When NaRh(SO4)2 in #12 is calculated with r2SCAN+rVV10, the magnetic moment per atom is 0.00 μB per atom.

When BaSi6N8 in #44 is calculated with r2SCAN+rVV10, the magnetic moment per atom is 0.00 μB per atom.

When the barium strontium tungsten oxide Ba2SrWO6 in #225 is calculated with r²SCAN, the magnetic moment per atom is 0.00 μB per atom.

We ran r²SCAN on the calcium rhodium hydride CaRhH3 in #221 and found that its magnetic moment per atom is 0.00 μB per atom.